Computed values

| Formula | Space group | Method | Lattice constant a [Å] | c-axis lattice parameter [Å] |
|---|---|---|---|---|
| La2Pt4AlGe3 | P-4m2, No. 115 | r²SCAN | 4.355 | 10.23 |